vdW-DF predicts that a 2D sheet of Mo3S5Te [#8] (layer count 2) (remark: doubtful) has an ionization potential (IP) of 4.5 eV.

r2SCAN gives Ir_Y in M'-type yttrium tantalate (site fraction 1/4) a ΔE_sub of 10.0 eV.